Calculated properties

Crystal & Case & Method & Remark & Work function [eV] \\
\hline
GeBi2SeTe3 & sheet, two layers, parallel, Se over Bi & rVV10 & doubtful & 4.26 \\
TiS$_2$ & two-dimensional crystal, double layer, interlayer rotation 180°, S–S eclipsed across the interface & PBE+D3(BJ) & - & 5.83 \\
Ti2Te2P & sheet, two layers, parallel, Te over Te & LDA & - & 5.19 \\
GaSb & two-dimensional crystal & r2SCAN & - & 4.45 \\